## Si: silicon with 1 C, 1 N and 2 H added, and 1 Si removed, in charge state −1, structure 3f1611
PBEsol results
total energy change from the initial state: -1.47 eV